Q: What does r2SCAN+rVV10 give for pyrochlore gadolinium hafnate?
A: The bulk modulus B$_0$ is 186 GPa.

Q: What does r2SCAN+rVV10 give for Cu$_2$GeTe$_2$S (space group Imm2, #44)?
A: The bulk modulus B$_0$ is 65 GPa.

Q: What does DFT-r2SCAN give for Ca$_7$GaIr$_{16}$O$_{48}$ (space group Cm, #8)?
A: The bulk modulus B$_0$ is 102 GPa.

Q: What does DFT-r2SCAN give for Gd2Te3 (space group P-4m2)?
A: The bulk modulus B$_0$ is 55 GPa.

Q: What does DFT-r2SCAN give for BiInO$_4$ (space group P2$_1$/c, #14)?
A: The bulk modulus B$_0$ is 152 GPa.

Task: estimate the r2SCAN+rVV10 result for CsSnTeSe$_2$ (space group P$\bar{1}$, #2).
Answer: bulk modulus B$_0$ 18 GPa

Task: estimate the r2SCAN+rVV10 result for Bi$_4$As$_2$S$_3$ (space group P$\bar{3}$m1, #164).
Answer: bulk modulus B$_0$ 39 GPa

Task: estimate the r2SCAN+rVV10 result for Mn4FeGa (space group C2/m).
Answer: bulk modulus B$_0$ 105 GPa

Task: estimate the DFT-r2SCAN result for Na5GaGe2 (space group P21/m).
Answer: bulk modulus B$_0$ 22 GPa

Task: estimate the DFT-r2SCAN result for Ho$_5$ZnIn$_4$ (space group P4/mmm, #123).
Answer: bulk modulus B$_0$ 66 GPa

Task: estimate the DFT-r2SCAN result for Mg$_8$FeAl$_{15}$O$_{32}$ (space group R$\bar{3}$m, #166).
Answer: bulk modulus B$_0$ 199 GPa

Q: What does r2SCAN+rVV10 give for In$_2$Ga$_4$O$_9$ (space group P$\bar{3}$c1, #165)?
A: The bulk modulus B$_0$ is 215 GPa.

Q: What does DFT-r2SCAN give for Sr$_2$ZnS$_3$ (space group Pnma, #62)?
A: The bulk modulus B$_0$ is 52 GPa.

Q: What does r2SCAN+rVV10 give for Li4Rh8SbTe3 (space group Pm-3m)?
A: The bulk modulus B$_0$ is 158 GPa.

Q: What does DFT-r2SCAN give for Ba$_2$Sb$_2$O$_5$ (space group Pnma, #62)?
A: The bulk modulus B$_0$ is 41 GPa.

Q: What does DFT-r2SCAN give for Cs$_2$In$_4$O$_7$ (space group P$\bar{3}$1m, #162)?
A: The bulk modulus B$_0$ is 104 GPa.